Calculated properties

DFT-HSE06 run on wz-AlN:Li,Ti with 4.17% Li and 8.33% Ti as percentages of all cation sites, σ = 0, monodomain, single SQS configuration, Al42Ti4Li2N48 (remark: not checked against measurements) finished: e33 = 1.65 C/m2, e31 = -0.56 C/m2, e15 = -0.26 C/m2, effective e31 of a clamped film = -1.15 C/m2
r2SCAN+rVV10 run on wurtzite Al0.67Sc0.33N with Mg on 4.17% of the cation sites and Hf on 4.17% of the cation sites, stress-free, one quasi-random Al28Sc16Hf2Mg2N48 cell, single domain (remark: not checked against measurements) finished: e33 = 2.72 C/m2, e31 = -0.75 C/m2, e15 = -0.23 C/m2, effective e31 of a clamped film = -2.72 C/m2